crystal	system	method	remark	base-10 logarithm of the reaction probability per incident gas molecule at 300 °C, if not blocked by the layer
the reaction Ru(hfac)2(CO)2* → Ru(CF3C(O)CC(CF3)O)(hfac)(CO)2* + H* on Ru(0001) precovered with 0.6 hfac per nm²	1.59 nm² cell, hfac: hexafluoroacetylacetonate	harmonic transition-state theory on r2SCAN+rVV10//rev-vdW-DF2	the same calculation in rev-vdW-DF2 missed its lab check on clean surfaces' barriers; any barrier to entering the layer is left out; may be too fast, as any rise to the separated fragments isn't counted	0.0
transfer of one hydrogen atom from BH3* to the surface, leaving BH2*, on Mo(110) initially covered with 2.3 Cp rings/nm²	1.75 nm² cell	harmonic transition-state theory on rev-vdW-DF2	this method missed its lab check on clean surfaces' barriers; the barrier may be too high, as the path starts above the reactants' lowest state; any barrier to entering the layer is left out	0.0